First-principles data

Cu₂KS₄V [No. 40] | GGA-PBE | atomic volume: 23 Å3/atom
NaSbTeO6 [P21] | r²SCAN | atomic volume: 12 Å3/atom
I₂K₄MnO₃ [No. 12] | r2SCAN+rVV10 | atomic volume: 31 Å3/atom
In₃Mg [No. 166] | GGA-PBE | atomic volume: 26 Å3/atom
Fe₆Hf₂Sc [No. 141] | r²SCAN | atomic volume: 14 Å3/atom
CsPdF5 [P-1] | r2SCAN+rVV10 | atomic volume: 17 Å3/atom
Fe₂NiS₂ [No. 5] | r2SCAN+rVV10 | atomic volume: 14 Å3/atom
AsMoSi [No. 129] | r²SCAN | atomic volume: 15 Å3/atom
MoTi₂Zn [No. 225] | GGA-PBEsol | atomic volume: 15 Å3/atom
Co₂LiO₄ [No. 15] | r2SCAN+U | atomic volume: 9 Å3/atom
CoI₅Mo [No. 40] | r2SCAN+U+rVV10 | atomic volume: 39 Å3/atom
CuK₂Sb₂Y [No. 115] | r²SCAN | atomic volume: 32 Å3/atom